Computed values

Cd substituting for Al (CdAl) in ordered Ga₀.₂₅Al₀.₇₅P (P4̄3m) (alloy with an ordered atomic arrangement) was studied in r2SCAN with HSE06 band edges (remark: this method missed its lab check), where its highest stable charge equals 0.00 e and its lowest stable charge equals -1 e.

Within DD-RSH-CAM, Ca substituting for Sb (CaSb) in rhombohedral Sb₂Te₃ (R3̄m) (remark: this method missed its lab check) is found to have a highest stable charge of 0.00 e and a lowest stable charge of -1 e.

Na substituting for Mg (NaMg) in ordered Mg₀.₅Zn₀.₅Se (P4̄m2) (alloy with an ordered atomic arrangement) was studied in hybrid DFT (HSE06) (remark: not checked against measurements), where its highest stable charge equals 1 e and its lowest stable charge equals -1 e.

Within r2SCAN+rVV10 with HSE06 band edges, Re substituting for Ge (ReGe) in ordered GeSe₀.₂₅S₀.₇₅ (P1̄) (at the 2i position of the ordered alloy, a site surrounded by 2 S and 1 Se atoms at 2.48 Å on average) is found to have a highest stable charge of 1 e and a lowest stable charge of -1 e.

Ta substituting for C (TaC) in Si₂CN₄ (Aea2) was studied in hybrid DFT (HSE06) (remark: a further charge may be stable; this method missed its lab check), where its highest stable charge equals 2 e.

A Cl interstitial (Clᵢ) in ordered Ga₀.₇₅Al₀.₂₅P (P4̄3m) (alloy with an ordered atomic arrangement) was studied in r2SCAN with HSE06 band edges (remark: a lower state may be missing), where its highest stable charge equals 1 e and its lowest stable charge equals -1 e.

Within r2SCAN with HSE06 band edges, interstitial Ru in InAl3P4 (P-43m) (an ordered alloy) (remark: a lower state may be missing) is found to have a highest stable charge of 2 e and a lowest stable charge of -2 e.

Within dielectric-dependent range-separated hybrid r2SCAN, an adatom of F on free-standing monolayer WSe2 (2H) under 4% biaxial tension is found to have a highest stable charge of 1 e and a lowest stable charge of -1 e.

Interstitial Zn in Al8SbAs7 (F-43m) (an ordered alloy) was studied in DD-RSH-CAM (remark: a further charge may be stable; a lower state may be missing; this method missed its lab check), where its highest stable charge equals 2 e and its lowest stable charge equals 0.00 e.

Within r2SCAN with HSE06 band edges, Re substituting for Al (ReAl) in ordered In₀.₅Al₀.₅P (P4̄m2) is found to have a highest stable charge of 2 e and a lowest stable charge of -1 e.

Within DD-RSH-CAM, Br on Sb's site in GaAlSb2 (P-4m2) (an ordered alloy) (remark: a further charge may be stable) is found to have a highest stable charge of 2 e and a lowest stable charge of 0.00 e.

Pd on Al's site in zinc-blende AlP (F-43m) was studied in DD-RSH-CAM, where its highest stable charge equals 1 e and its lowest stable charge equals -2 e.

Mn on Al's site in CuAu-ordered GaAlAs2 (P-4m2) (an ordered alloy) was studied in DD-RSH-CAM (remark: this method missed its lab check), where its highest stable charge equals 0.00 e and its lowest stable charge equals -1 e.

Within DD-RSH-CAM, a B interstitial (Bᵢ) in orthorhombic Sb₂Se₃ (remark: a lower state may be missing; this method missed its lab check) is found to have a highest stable charge of 3 e and a lowest stable charge of -1 e.

Interstitial Au in FeSi-type RuSi (P213) was studied in r2SCAN with HSE06 band edges (remark: a lower state may be missing; this method missed its lab check), where its highest stable charge equals 1 e and its lowest stable charge equals -1 e.

An Ar interstitial (Arᵢ) in ordered ZnSe₀.₂₅S₀.₇₅ (P4̄3m) (alloy with an ordered atomic arrangement) was studied in DD-RSH-CAM (remark: the carriers may be the host's own; a lower state may be missing; a further charge may be stable; this method missed its lab check), where its highest stable charge equals 2 e and its lowest stable charge equals 0.00 e.